Computed values

HfW (Pm-3m), (110)-oriented surface, 9.3 Å thick film
functional: PBE
remark: doubtful: it includes the strain energy of another functional's geometry
E_surf: 2.1 J m⁻²

Ti3CN2 (Immm), (010)-oriented surface, 6.3 Å thick film
functional: LDA
remark: doubtful: it includes the strain energy of another functional's geometry
E_surf: 1.8 J m⁻²

gamma′-TaCo3, (111)-oriented surface, 4.1 Å thick film
functional: PBEsol
E_surf: 3.0 J m⁻²

NbMoCr2N2 (P4mm), (110)-oriented surface, 4.2 Å thick film
functional: PBEsol
remark: doubtful: it includes the strain energy of another functional's geometry
E_surf: 2.1 J m⁻²

ZnGeN2 (R3m), (11-20)-oriented surface, 6.4 Å thick film
functional: MACE-MPA-0+D3(BJ) (machine-learned potential)
E_surf: 1.4 J m⁻²

Al3InP2Sb2 (Cm), (010)-oriented surface, 10.6 Å thick film
functional: r2SCAN
remark: doubtful: it includes the strain energy of another functional's geometry
E_surf: 0.7 J m⁻²

Au2InGa2 (P6_3/mmc), (0001)-oriented surface, 12.8 Å thick film
functional: SevenNet-l3i5 (machine-learned potential)
E_surf: 0.6 J m⁻²

MgZnO2 (Cmmm), (010) surface, 3.9 Å film
functional: PBE
E_surf: 3.1 J m⁻²

NiCu (C2/m), (110) surface, 4.7 Å film
functional: WC
remark: doubtful: it includes the strain energy of another functional's geometry
E_surf: 2.8 J m⁻²

In4AlP4As (R3m), (11-20)-oriented surface, 4.1 Å thick film
functional: PBEsol
E_surf: 0.6 J m⁻²

α-LiGaO2 (R-3m), (11-20)-oriented surface, 4.3 Å thick film
functional: PBE
remark: doubtful: it includes the strain energy of another functional's geometry
E_surf: 1.6 J m⁻²

ordered ZnS0.5Se0.5 (P3m1), (11-20)-oriented surface, 5.8 Å thick film
functional: SevenNet-l3i5 (machine-learned potential)
E_surf: 0.4 J m⁻²

MgZn2S3 (R3m), (11-20)-oriented surface, 5.8 Å thick film
functional: PET-OMat-S+D3(BJ) (machine-learned potential)
E_surf: 0.7 J m⁻²

B2Te5 (I4/m), (100)-oriented surface, 3.8 Å thick film
functional: PBEsol+D3(BJ)
remark: doubtful: it includes the strain energy of another functional's geometry
E_surf: 0.6 J m⁻²

Cu2O (Pn-3m), (111)-oriented surface, 9.7 Å thick film
functional: PET-OMat-S (machine-learned potential)
E_surf: 0.8 J m⁻²

ordered CdS0.5Se0.5 (R3m), (11-20)-oriented surface, 4.2 Å thick film
functional: PBE
remark: doubtful: it includes the strain energy of another functional's geometry
E_surf: 0.3 J m⁻²